With HSE03, we obtain for Mg substituting for Cu in Cu2HgGeS2Te2 (Fmm2) (1 in 8) a mean density of states in a window of roughly ±0.4 eV centred on E_F of 0.127 states/eV per atom.
With r²SCAN, we obtain for the neutral Sn vacancy in intermetallic Sr2InSn (#225) (32-atom cell) a mean density of states in a window of roughly ±0.4 eV centred on E_F of 0.578 states/eV per atom.
With r²SCAN, we obtain for a substitutional Ge impurity at the Si site in strontium silver silicide SrAgSi (#194) (1 in 8) a mean density of states in a window of roughly ±0.4 eV centred on E_F of 0.682 states/eV per atom.
Calculations on a substitutional Cd impurity at the Sn site (10-fold site) in intermetallic Pt2Sn3 (#194) (4.17% Cd) with optB88-vdW yield a mean density of states in a window of roughly ±0.4 eV centred on E_F of 0.344 states/eV per atom.
Calculations on Au substituting for Bi in Pd3Bi3Sb (R-3) (1 in 12) with HSE06 yield a mean density of states in a window of roughly ±0.4 eV centred on E_F of 0.381 states/eV per atom.
With HSE06, we obtain for Zr4Ta2Si3C2 (#5) a mean density of states in a window of roughly ±0.4 eV centred on E_F of 0.316 states/eV per atom and a ΔH_mix relative to Zr4Ta2C5 (C2/m) and Zr4Ta2Si5 (C2/m) of 213.8 meV atom⁻¹.
Calculations on a substitutional Sc impurity at the Hf site in intermetallic HfZr3Bi4 (#59) (1 in 4) with GGA-PBEsol yield a mean density of states in a window of roughly ±0.4 eV centred on E_F of 0.598 states/eV per atom.
With HISS, we obtain for a neutral O vacancy in Zr6N2O (Pnnm) (36-atom cell) a mean density of states in a window of roughly ±0.4 eV centred on E_F of 0.421 states/eV per atom.
Calculations on a neutral In-on-Te antisite (site 1 of 3) in In3Ga2Te5 (C2/m) (30-atom cell) with LDA yield a mean density of states in a window of roughly ±0.4 eV centred on E_F of 0.367 states/eV per atom.
Calculations on GaAl2N2P (#156) with optB86b-vdW yield a mean density of states in a window of roughly ±0.4 eV centred on E_F of 0.084 states/eV per atom.
Calculations on neutral Hf on the Y site (site 2 of 2) in yttrium hafnium zirconium nitride Y2HfZrN4 (#10) (32-atom cell) with HSE06 yield a mean density of states in a window of roughly ±0.4 eV centred on E_F of 0.211 states/eV per atom.
With r²SCAN, we obtain for SrCa4Ag2 (P21/m) a mean density of states in a window of roughly ±0.4 eV centred on E_F of 0.800 states/eV per atom.
Calculations on the neutral Ni vacancy in intermetallic ScNi2Zn (#123) (32-atom cell) with r²SCAN yield a mean density of states in a window of roughly ±0.4 eV centred on E_F of 0.425 states/eV per atom.
With vdW-DF-cx, we obtain for neutral Rh on the Zn site (next to 12 Zn) in intermetallic RhZn7 (#225) (32-atom cell) a mean density of states in a window of roughly ±0.4 eV centred on E_F of 0.363 states/eV per atom.
With r²SCAN, we obtain for a neutral Ti vacancy in TiAl3 (P63/mmc) (48-atom cell) a mean density of states in a window of roughly ±0.4 eV centred on E_F of 0.460 states/eV per atom.
Calculations on a neutral Zn-on-Ir antisite (next to 4 Ir, 6 Ti and 2 Zn) in Ti5Ir6Zn (C2/m) (24-atom cell) with HSE03 yield a mean density of states in a window of roughly ±0.4 eV centred on E_F of 0.498 states/eV per atom.